* SrAsH (110) surface (P21/m), 6.3 Å film: PET-OMat-S (machine-learned potential) surface formation energy 0.28 J m-2
* Ti4SiC2Sb (11-20) surface (P-6m2), 4.7 Å film: PBEsol surface formation energy 2.24 J m-2
* K2Li2SnTe4 (110) surface (Fmm2), 4.3 Å film: MACE-MPA-0+D3(BJ) (machine-learned potential) surface formation energy 0.36 J m-2
* Cs4TeHI (I4mm), (100) surface, 8.5 Å film: WC (remark: doubtful: it includes the strain energy of another functional's geometry) surface formation energy 0.24 J m-2
* Ag2Al3 (10-11) surface (R-3m), 7.6 Å film: EAM (force field) surface formation energy 1.09 J m-2
* LaFe2Si (11-20) surface (R3m), 5.9 Å film: r2SCAN (remark: doubtful: it includes the strain energy of another functional's geometry) surface formation energy 1.48 J m-2
* PdAuCuSn2 (11-20) surface (P3m1), 6.6 Å film: N12 (remark: doubtful: it includes the strain energy of another functional's geometry) surface formation energy 0.78 J m-2
* InAu2Sb (110) surface (P4/mmm), 11.2 Å film: PBEsol+D3(BJ) (remark: doubtful: it includes the strain energy of another functional's geometry) surface formation energy 0.98 J m-2
* BaPt (11-20) surface (P63/mmc), 5.0 Å film: SCAN surface formation energy 0.57 J m-2
* Y5Bi4S (I4/m), (001) surface, 9.2 Å film: HSE03 (remark: doubtful: it includes the strain energy of another functional's geometry) surface formation energy 0.48 J m-2
* ZrTiSiGe (010) surface (Pm), 12.9 Å film: vdW-DF3-opt2 (remark: doubtful: it includes the strain energy of another functional's geometry) surface formation energy 1.88 J m-2
* V5Cr (10-10) surface (P63/mmc), 12.8 Å film: HSE12s (remark: doubtful: it includes the strain energy of another functional's geometry) surface formation energy 2.94 J m-2
* NbWMo4 (100) surface (Cmm2), 9.5 Å film: mBEEF (remark: doubtful: it includes the strain energy of another functional's geometry) surface formation energy 3.35 J m-2
* PdCuZnAl (P4mm), (110) surface, 10.7 Å film: r2SCAN surface formation energy 1.31 J m-2
* Fe5As (Cmmm), (010) surface, 17.8 Å film: PBEsol surface formation energy 3.11 J m-2
* BaZnTiSe4 (100) surface (P4/nbm), 16.3 Å film: r2SCAN surface formation energy 0.23 J m-2